Calculated properties

Crystal & Symmetry & Method & Result \\
\hline
Ta$_{5}$TiGa$_{2}$C$_{2}$ & Amm2 & AM05 & density of states within about 0.2 eV of the Fermi energy 0.447 states/eV per atom \\
Ni$_{3}$Cd & Pmm2 & PBEsol+DMFT & max. long-lived d moment (PM state) 0.299 μB; largest instantaneous d-shell magnetic moment 1.021 μB; ratio of the quasiparticle effective mass to the band mass 2.225 \\